Calculated properties

Calculations on the aqueous cleavage of the Si-Cl bond of Si(SiH3)3-Cl (a cluster model of silicon after a halogen's etch) by HF2⁻ (no further explicit waters, etchant at 1 mol/L, associative path) with PBE0-D3(BJ)/SMD//B3LYP-D4 (remark: this method missed its lab check; no saddle was found, so a constrained structure stands in for it; with so few waters the separated reactants lie too high, so the etchant seems too reactive) yield a Gibbs free energy of TS2 (Si–Cl bond cleavage) relative to the separated reactants at 25 °C of -7.3 kJ/mol.
With PBE0-D3(BJ)/SMD//B3LYP-D4, we obtain for the aqueous cleavage of the Si-O bond of SiF3-OAl(OH)3⁻ (a cluster model of a silicate of Al) by F⁻ (extra explicit waters: 3, etchant: 1 M, mechanism: associative) (remark: this method missed its lab check; the change with temperature is unreliable; continuum solvation is poor at so high a charge; the metal has fewer neighbors than in many solids, so may react far more easily than its film; the metal may hold too few waters; forms with a further bridge, which can be much lower, were left out) a decadic logarithm of the Eyring–Polanyi rate per bond in s⁻¹ at 80 °C with etchant at 1 mol dm⁻³ of 3.2.
Calculations on the first intermediate in the aqueous cleavage of the Si-Si bond of SiH(OH)-Si on an edge of a ten-atom cage cut from silicon and capped with H, as on a (100) face (a cluster model of silicon) by water (helped by H3PO4) (3 further explicit waters, etchant at 1 mol/L, associative path; at this point: adduct) with ωB97M-V/SMD//B3LYP-D4 yield a Wiberg index of the scissile Si–Si bond to the leaving group of 0.75, a partial charge on the central Si from IAO population analysis of 0.91 e and a q<sub>IAO</sub>(leaving Si) of -0.14 e.
Calculations on an O atom (neighbours Ga at 1.82 Å (which has 4 O), Ga at 1.93 Å (5 O), Ga at 2.01 Å (5 O)) in amorphous oxide of In and Ga in the atomic ratio 1:2 (quenched structure 5, no defects, broadening of 1 eV, energy axis shifted so the ZnO peak matches experiment) with LAK with a full core hole on r2SCAN geometries (remark: not checked against measurements; a learned potential made the glass) yield a peak absorption cross section at the oxygen K edge (1st peak out of 2) of 1.22 Mb and a X-ray absorption cross-section σ at the 2nd of 2 O K-edge peaks of 0.69 Mb.
With r²SCAN, we obtain for (10-10) cleavage with Cu replacing Ta atoms at the fracture plane in TaN (tantalum nitride) (P-6m2, no. 187) (WC-type, 1/4 Cu per primitive surface cell (2.95 per nm²), neutral, cleavage plane between layers spaced 1.70 Å, one side N-terminated, the other Ta-terminated) (remark: r2SCAN probably overstates the clean faces' magnetism) an unrelaxed cleavage energy at full separation of 4.986 J m-2.
With transition-state theory on PBEsol with r2SCAN+rVV10's prefactor, we obtain for a single tungsten adatom at the B-type step edge, with its triangular microfacet, on rhenium (0001) (remark: the same calculation in r2SCAN+rVV10 missed its lab check on barriers) a Γ<sub>hop</sub> per path on the terrace at 25 °C of 390000 s⁻¹, a Γ<sub>hop</sub> per path on the terrace at 100 °C of 8.8e+06 s⁻¹, a Γ<sub>hop</sub> per path on the terrace at 250 °C of 3.1e+08 s⁻¹ and a Γ<sub>hop</sub> per path on the terrace at 400 °C of 2.2e+09 s⁻¹.
Calculations on Si-Si cleavage by HF<sub>2</sub>⁻(aq) in silicon modeled as the SiH<sub>3</sub>-SiH<sub>3</sub> cluster (1 further explicit water, etchant at 1 mol/L, associative path) with LC-ωPBE-D3(BJ)/SMD//B3LYP-D4 (remark: this method missed its lab check; with so few waters the barrier may be far off) yield an activation free energy at 25 °C (largest rise from the reactants or any earlier minimum) of 111.1 kJ/mol and a decadic logarithm of the Eyring–Polanyi rate per bond in s⁻¹ at 25 °C with etchant at 1 mol dm⁻³ of -6.7.
Calculations on the reaction Nb(CH3O)5(g) + 2 SiH2I2(g) → NbSi2(s) + 5 HCHO(g) + 5/2 H2(g) + 4 HI(g) with r2SCAN+rVV10//rev-vdW-DF2 (remark: this method missed its lab check, putting depositions too far uphill) yield a reaction energy from total electronic energies of 10.87 eV, a reaction Gibbs energy at 200 °C with all gaseous species at partial pressures of 1 bar of 4.46 eV, a reaction Gibbs energy at 300 °C with all gaseous species at partial pressures of 1 bar of 3.37 eV and a reaction Gibbs energy at 400 °C with all gaseous species at partial pressures of 1 bar of 2.28 eV.
Calculations on the (010) 180° domain wall in orthorhombic Pca21 Zr<sub>0.806</sub>Ti<sub>0.194</sub>O<sub>2</sub> (tetragonal pattern uninterrupted at the wall, in-register polar layers, 216-site random-alloy model, one configuration only) with HSE06 on r2SCAN+rVV10 geometries (remark: not checked against measurements; the walls aren't all flat) yield a σ<sub>DW</sub> of 41 mJ/m².
With r2SCAN with HSE06 band edges, we obtain for Sr on Ti's site in tetragonal BaTiO3 (P4mm) (remark: the perfect host is probably unstable at 0 K; the host's gap is unsure; the carriers probably lie mostly on the host's atoms) an E(2-/0) - E<sub>VBM</sub> of 0.65 eV and an E<sub>CBM</sub> - E(2-/0) of 2.66 eV.
With r2SCAN on HSE06 geometries, we obtain for Cl on O's site in cubic Y2O3 (Ia-3) (charge -1, spin 1, about C1 symmetry) a total spin population on the Cl atoms of 0.01 electrons, a total spin population on the O atoms of 0.69 electrons and a total spin population on the Y atoms of 1.30 electrons.
Calculations on an O atom (bonded to 2 In and 1 Ga; 3.54 Å from the defect) at interstitial H (charge +1; as a hydroxyl; nearest metals Ga at 2.4 Å, Ga at 2.5 Å, Ga at 2.5 Å, Ga at 2.6 Å and In at 3.2 Å) in amorphous oxide of In and Ga in the atomic ratio 1:1 with r²SCAN (remark: such values missed their lab check; a learned potential made the glass) yield a ¹⁷O QCC (C_Q) of 7.01 MHz and an electric field gradient asymmetry parameter of 0.19.
Calculations on rock-salt (B1) MgO in which 4 Mg are replaced by B and 2 Mg are removed, per 16 formula units (stress-free monoclinic Cm phase, most stable ordering found, pseudocubic frame with a ≤ b ≤ c) with PBEsol (remark: the same calculation in PBEsol on the r2SCAN+rVV10 structure missed its lab check; the rock-salt cell is partly reconstructed) yield an a-axis high-frequency permittivity ε<sub>∞</sub> of 2.84, a relative permittivity at optical frequencies for E ∥ b of 2.84 and an ε<sub>∞</sub> along c of 2.87.
With PBEsol, we obtain for the band of the O-H stretch of OH bonded to Si (5 modes per cell) at the reacting site before the step O-H* + SiMe3(NMe2) → O-SiMe3* + HNMe2 on Si(111) with each topmost Si atom capped by a single OH group (in-plane cell area of 1.2 nm²) (remark: an idealized termination) an average length of the stretching bonds of 0.975 angstrom.
With optB88-vdW//rev-vdW-DF2, we obtain for the reaction Ni(iPr-dad)2(g) + 6 N2H4(g) → Ni(s) + 16 HCN(g) + 20 H2(g) (iPr-dad: 1,4-diisopropyl-1,4-diazabutadiene) (remark: this method missed its lab check, putting depositions too far uphill) a reaction energy from total electronic energies of 22.84 eV, a reaction Gibbs energy at 200 °C with all gaseous species at partial pressures of 1 bar of -2.30 eV, a reaction Gibbs energy at 300 °C with all gaseous species at partial pressures of 1 bar of -6.39 eV and a reaction Gibbs energy at 400 °C with all gaseous species at partial pressures of 1 bar of -10.54 eV.
Calculations on amorphous GeSe with one added W atom (average of the lowest-energy sites of the cells) with HSE06 on r2SCAN geometries (remark: not checked against measurements; a learned potential made the glass) yield an E(+/3+) - E<sub>VBM</sub> of 0.34 eV and an E(0/+) - E<sub>VBM</sub> of 0.57 eV.
Calculations on a technetium substitutional on germanium (TcGe) in rutile germanium dioxide (P4<sub>2</sub>/mnm, no. 136) (net spin moment: 2 μB for charge +1, 3 μB for charge 0) with DD-r2SCAN + one-dimensional multiphonon theory with HSE06 coupling (remark: depends on where the coupling is taken; such values missed their lab check badly, and real capture can be far faster) yield a σ<sub>p</sub> (direct multiphonon, 300 K, q = 0) of 6.9e-20 cm².
With ωB97M-V/SMD//B3LYP-D4 with no outer waters and a literature proton hydration energy, we obtain for the acid dissociation [Sc(C<sub>2</sub>O<sub>4</sub>)(H<sub>2</sub>O)<sub>5</sub>]⁺ ⇌ [Sc(C<sub>2</sub>O<sub>4</sub>)(OH)(H<sub>2</sub>O)<sub>4</sub>] + H⁺ in water (ligand, in any protonation state: oxalate) (remark: this method missed its lab check; the method's mean absolute error on like measurements is 4.1 log units) a negative base-10 logarithm of the acid dissociation constant at 25 °C of 2.5 and a standard reaction Gibbs energy at 25 °C of 14.2 kJ/mol.
Calculations on the decomposition of surface-bound SiIOCH<sub>3</sub> to surface-bound SiOCH<sub>3</sub> and I on Si-terminated ZrSi<sub>2</sub>(021) (c < a < b) with harmonic transition-state theory on r2SCAN+rVV10//rev-vdW-DF2 (remark: the same calculation in rev-vdW-DF2 missed its lab check on barriers) yield a log10 k<sub>f</sub>(200 °C) in s⁻¹ of 9.6, a log10 k<sub>f</sub>(300 °C) in s⁻¹ of 10.2, a log10 k<sub>f</sub>(400 °C) in s⁻¹ of 10.5 and a log10 of the reverse rate coefficient in s⁻¹ per surface site at 300 °C, for unit coverages of the reacting species of 1.5.
Calculations on a carbon substitutional on aluminum neighboring a calcium substitutional on aluminum (CAl–CaAl) in α-alumina (charge -3, C1 symmetry, further mode above the host's phonon bands: the only one, largest on a C with 2 O, 1 Al and 1 Ca as neighbours) with r²SCAN yield a harmonic vibrational frequency of 908 cm^-1.
Calculations on the gas-phase protolysis ScBr2I + HI → ScBrI2 + HBr with ωB97X-D3(BJ) yield a d(Sc-Br) for the reacting bond of reactant 1 of 2.41 angstrom, a Sc-Br Mayer BO (reacting bond, reactant 1) of 1.12, a first reactant's Hirshfeld charge on scandium of 0.55 e, a H–I bond length (reacting bond, second reactant) of 1.61 angstrom and a Mayer bond order of the second reactant's reacting hydrogen–iodine bond of 0.99.
Calculations on the etch step (*N)SiF3 + HF(g) + MeOH(g) → *NH + CH3OH(g) + SiF4(g) (HF breaking the last Si-N back bond, with MeOH as the proton's relay; once the site has reacted with 2 HF; the site also has a dative bond) on β-Si<sub>3</sub>N<sub>4</sub>(0001) slab capped with 6.0 NH<sub>2</sub>/nm² and 6.0 NH/nm² (simulation cell of 1.50 nm²) with r2SCAN+rVV10 (remark: the reference surface relaxed to a lower form) yield a change in perpendicular dipole moment per cell from the starting surface to the end of the step (positive towards the vacuum, any evolved gas removed) of 0.57 e Å.
Calculations on Si on B's site next to interstitial H in cubic BAs (F-43m) (charge 0, C3v symmetry, local vibrational mode: the highest of 4, mainly a stretch of Si-H) with HSE06 at r2SCAN's lattice yield a harmonic wavenumber for a supercell of 64 lattice sites with single-k-point sampling of 1887 cm^-1.
With PBEsol at r2SCAN's lattice, we obtain for a silicon substitutional on lanthanum neighboring interstitial oxygen (Si<sub>La</sub>–O<sub>i</sub>) in hexagonal lanthanum oxide (P-3m1, no. 164) (charge -1, at a 4-fold site of O, C1 but nearly Cs symmetry, local vibrational mode: the 3rd highest of 5) (remark: its lab check passed, but had no case like this; the structure may be metastable in r2SCAN) a harmonic vibrational frequency of 765 cm^-1.